DFT results

a c-HfO2 (110) slab in vacuum (Fm-3m, 8 cation layers) (bare) was studied in r2SCAN+rVV10 (remark: this method missed its lab check; the film left that phase as it relaxed, and what it became depends on the search), where its (d_1,2 − d_bulk)/d_bulk for cation planes numbered from the surface (mean over both sides of the slab) equals -30.6 %, its (d_2,3 − d_bulk)/d_bulk for cation planes numbered from the surface (mean over both sides of the slab) equals 33.4 %, its (d_3,4 − d_bulk)/d_bulk for cation planes numbered from the surface (mean over both sides of the slab) equals -19.6 % and its (d_4,5 − d_bulk)/d_bulk for cation planes numbered from the surface (mean over both sides of the slab) equals 22.6 %.
Within r2SCAN+rVV10, a free-standing (110) film of 4 cation layers cut from polar orthorhombic (Pca21) ZrO2 (polar axis c, bare) (remark: this method missed its lab check) is found to have a (d_1,2 − d_bulk)/d_bulk for cation planes numbered from the surface (mean over both sides of the slab) of -22.8 % and a (d_2,3 − d_bulk)/d_bulk for cation planes numbered from the surface (mean over both sides of the slab) of 16.0 %.
an unsupported 8-cation-layer Hf0.5Zr0.5O2 (010) slab cleaved from the monoclinic P21/c phase (Hf and Zr in alternate planes, bare) was studied in r2SCAN+rVV10 (remark: this method missed its lab check), where its interlayer relaxation between cation layers 1 and 2 relative to the bulk (numbered from the surface with the higher vacuum level) equals -8.0 %, its interlayer relaxation between cation layers 2 and 3 relative to the bulk (numbered from the surface with the higher vacuum level) equals 1.7 %, its interlayer relaxation between cation layers 3 and 4 relative to the bulk (numbered from the surface with the higher vacuum level) equals -0.5 %, its interlayer relaxation between cation layers 4 and 5 relative to the bulk (numbered from the surface with the higher vacuum level) equals 0.4 %, its interlayer relaxation between cation layers 5 and 6 relative to the bulk (numbered from the surface with the higher vacuum level) equals -0.5 % and its interlayer relaxation between cation layers 6 and 7 relative to the bulk (numbered from the surface with the higher vacuum level) equals 1.5 %.
free-standing Al2O3(-201) (θ parent phase, C2/m, thickness of 6 cation layers) (indexed on a 11.8 × 2.9 × 5.6 Å cell, bare) was studied in r2SCAN+rVV10 (remark: this method missed its lab check), where its (d_1,2 − d_bulk)/d_bulk for cation planes numbered from the surface (mean over both sides of the slab) equals -9.0 %, its (d_2,3 − d_bulk)/d_bulk for cation planes numbered from the surface (mean over both sides of the slab) equals 0.8 % and its (d_3,4 − d_bulk)/d_bulk for cation planes numbered from the surface (mean over both sides of the slab) equals -2.1 %.